First-principles data

rock-salt magnesium monoxide, lithium atom occupying a magnesium lattice site paired with a gallium atom occupying a magnesium lattice site (LiMg–GaMg), charge -1, spin 1/2, about C2v symmetry, nucleus: Mg with 6 O at 2.02 to 2.11 Å, 4.36 Å from the atom with the most spin, mean of 2 alike by PBEsol on HSE06 geometries (remark: this charge is never the stable one; the isotropic part lacks core polarization) => isotropic part of the ²⁵Mg hyperfine tensor -9.32 MHz, ²⁵Mg axial hyperfine parameter b (A∥ = a + 2b) -0.28 MHz
m-hafnium(IV) oxide, magnesium atom occupying a hafnium lattice site paired with a carbon atom occupying an oxygen lattice site (MgHf–CO), charge -1, spin 1/2, on the O site with 3 Hf at a mean 2.08 Å, about C1 symmetry, nucleus: Mg with 6 O at 2.10 to 2.30 Å and 1 C at 2.34 Å, part of the defect, 2.34 Å from the atom with the most spin by r2SCAN on HSE06 geometries (remark: this charge is never the stable one; the isotropic part lacks core polarization) => isotropic part of the ²⁵Mg hyperfine tensor -0.64 MHz, ²⁵Mg axial hyperfine parameter b (A∥ = a + 2b) -0.39 MHz
hexagonal boron nitride, nitrogen vacancy paired with a magnesium atom occupying a boron lattice site (VN–MgB), at the measured lattice, charge +1, spin 1/2, about Cs symmetry, nucleus: Mg with 3 N at 1.98 to 2.19 Å, part of the defect, 1.98 Å from the atom with the most spin by r2SCAN on HSE06 geometries (remark: the isotropic part lacks core polarization) => isotropic part of the ²⁵Mg hyperfine tensor 8.45 MHz, ²⁵Mg axial hyperfine parameter b (A∥ = a + 2b) -0.84 MHz
4H-SiC (P63mc), As on Si's site next to Mg on Si's site, 4H polytype, charge 0, spin 1/2, on the quasi-cubic site of Si and the quasi-cubic site of Si, about C1 symmetry, nucleus: Mg with 4 C at 2.06 to 2.17 Å, part of the defect, 2.17 Å from the atom with the most spin by HSE06 (remark: the isotropic part lacks core polarization) => isotropic part of the ²⁵Mg hyperfine tensor 3.90 MHz, ²⁵Mg axial hyperfine parameter b (A∥ = a + 2b) -3.47 MHz
α-aluminum(III) oxide (R-3c), magnesium atom occupying an aluminum lattice site paired with a hafnium atom occupying an aluminum lattice site (MgAl–HfAl), charge -1, spin 1/2, about C3 symmetry, nucleus: Mg with 6 O at 1.96 to 2.13 Å, part of the defect, 2.78 Å from the atom with the most spin by r2SCAN on HSE06 geometries (remark: the isotropic part lacks core polarization) => isotropic part of the ²⁵Mg hyperfine tensor -0.19 MHz, ²⁵Mg axial hyperfine parameter b (A∥ = a + 2b) -0.39 MHz
bixbyite diindium trioxide, magnesium atom occupying an indium lattice site paired with a gallium atom occupying an indium lattice site (MgIn–GaIn), charge 0, spin 1/2, on the In site with 6 O at a mean 2.18 Å and the In site with 6 O at a mean 2.19 Å, about C1 symmetry, nucleus: Mg with 6 O at 2.09 to 2.19 Å, part of the defect, 2.15 Å from the atom with the most spin by r2SCAN on HSE06 geometries (remark: a lower, rearranged state exists; the isotropic part lacks core polarization) => isotropic part of the ²⁵Mg hyperfine tensor 3.28 MHz, ²⁵Mg axial hyperfine parameter b (A∥ = a + 2b) -0.17 MHz
monoclinic InGaZnO4 (indium gallium zinc oxide) (P2/m), magnesium atom occupying a zinc lattice site paired with a lithium atom occupying a zinc lattice site (MgZn–LiZn), Ga and Zn ordered in rows, charge +1, spin 1, about Cs symmetry, nucleus: Mg with 5 O at 1.97 to 2.17 Å, part of the defect, 4.11 Å from the atom with the most spin by HSE06 (remark: the isotropic part lacks core polarization) => isotropic part of the ²⁵Mg hyperfine tensor 0.09 MHz, ²⁵Mg axial hyperfine parameter b (A∥ = a + 2b) -0.05 MHz
wurtzite AlN (P63mc), Ca on Al's site next to Mg on Al's site, charge 0, spin 1, about Cs symmetry, nucleus: Mg with 4 N at 2.00 to 2.06 Å, part of the defect, 3.3 Å from the atom with the most spin by HSE06 (remark: the ground state is unsure; the isotropic part lacks core polarization) => isotropic part of the ²⁵Mg hyperfine tensor 2.23 MHz, ²⁵Mg axial hyperfine parameter b (A∥ = a + 2b) -0.19 MHz
monoclinic zirconium(IV) oxide, yttrium atom occupying a zirconium lattice site paired with a magnesium atom occupying a zirconium lattice site (YZr–MgZr), charge 0, spin 1/2, about C1 symmetry, nucleus: Mg with 6 O at 1.98 to 2.30 Å, part of the defect, 2.3 Å from the atom with the most spin by r2SCAN on HSE06 geometries (remark: the isotropic part lacks core polarization) => isotropic part of the ²⁵Mg hyperfine tensor 0.45 MHz, ²⁵Mg axial hyperfine parameter b (A∥ = a + 2b) -0.27 MHz
α-gallium mononitride, manganese atom occupying a gallium lattice site paired with a magnesium atom occupying a gallium lattice site (MnGa–MgGa), charge -1, spin 2, about Cs symmetry, nucleus: Mg with 4 N at 2.03 to 2.09 Å, part of the defect, 3.13 Å from the atom with the most spin by HSE06 (remark: the isotropic part lacks core polarization) => isotropic part of the ²⁵Mg hyperfine tensor -0.44 MHz, ²⁵Mg axial hyperfine parameter b (A∥ = a + 2b) -0.15 MHz
germanium-I, substitutional magnesium (MgGe), at the measured lattice, charge -1, spin 1/2, about Cs symmetry, nucleus: Mg with 4 Ge at 2.51 to 2.57 Å, part of the defect, 2.57 Å from the atom with the most spin by HSE06 (remark: not fully relaxed; probably depends on the cell's size; sensitive to the k-mesh; the isotropic part lacks core polarization) => isotropic part of the ²⁵Mg hyperfine tensor 1.75 MHz, ²⁵Mg axial hyperfine parameter b (A∥ = a + 2b) -2.24 MHz